First-principles data

gallium antimonide, H dopant on a Sb site, charge -2, H relaxed off the site, like an interstitial beside a vacancy, no free-carrier scattering, 1e20 defects/cm³
functional: HSE06 (partly with r2SCAN force constants) + T-matrix and Boltzmann transport
remark: the same calculation in r2SCAN missed its lab check on dopants that give free carriers; the defect's scattering is probably a little low; from a small supercell, whose images affect the defect strongly; rough, as an atom is too loosely held to be harmonic
lattice thermal conductivity suppression (1 − κ_L/κ_L,0) at 300 K: 78 %
defect-induced thermal resistivity at 300 K: 85 m K/kW

silicon (110) surface, fully hydrogen-terminated with one H per top Si atom, after adsorbing 1.6 HCl per nm², removal of one surface atom as SiHCl2(g), 1.25 nm² cell
functional: HSE06//r2SCAN+rVV10
remark: not checked against measurements; a rebuilt layer, which a real surface needn't reach; an upper bound
lowest removal energy found among the sites, with any ligands supplied by the surface: 2.72 eV